Computed values

TlSr8Cu15O16 (C2), no spin by hybrid DFT (HSE06) -> mass density 5.69 g/cc
Sr₃Sc₄O₉ (R3) by r²SCAN+rVV10 -> mass density 4.49 g/cc, energy above the lowest-energy combination of other phases 46 meV/atom, E_coh 6.61 eV atom⁻¹
TbBiTe₃ (R3m) by r²SCAN+rVV10 -> mass density 7.21 g/cc, energy above the lowest-energy combination of other phases 25 meV/atom
tetragonal calcium titanate by DFT (r2SCAN) -> mass density 4.04 g/cc, energy above the lowest-energy combination of other phases 18 meV/atom, E_coh 6.49 eV atom⁻¹ [lab value: CaTiO3 (perovskite, Pnma): density = 4020 kg/m³]
Ca2InPN4 (I-4) by DFT (r2SCAN) -> mass density 4.27 g/cc, energy above the lowest-energy combination of other phases 126 meV/atom, E_coh 4.53 eV atom⁻¹
Li2AcCu9 (P4/mbm) by DFT (r2SCAN) -> mass density 7.75 g/cc, energy above the lowest-energy combination of other phases -11 meV/atom, E_coh 3.57 eV atom⁻¹, N(E_F) 0.32 per eV per atom
AgBiCl₄ (C2/c) by DFT (r2SCAN) -> mass density 4.03 g/cc, energy above the lowest-energy combination of other phases 3 meV/atom, E_coh 2.70 eV atom⁻¹
CsGaP (P2₁/c) by r²SCAN+rVV10 -> mass density 4.48 g/cc, energy above the lowest-energy combination of other phases 94 meV/atom, E_coh 2.90 eV atom⁻¹
ErBi₁₅Nb₁₆O₆₄ (P1) by DFT (r2SCAN) -> mass density 7.37 g/cc, energy above the lowest-energy combination of other phases 13 meV/atom
Ca₂CdSb₂ (Pnma) by DFT (r2SCAN) -> mass density 4.83 g/cc, energy above the lowest-energy combination of other phases -41 meV/atom, E_coh 3.03 eV atom⁻¹
GeV₃O₉ (P-1) by r²SCAN+U -> mass density 3.48 g/cc, energy above the lowest-energy combination of other phases 55 meV/atom
YZnAsO (P4/nmm) by DFT (r2SCAN) -> mass density 5.91 g/cc, energy above the lowest-energy combination of other phases -24 meV/atom, E_coh 4.85 eV atom⁻¹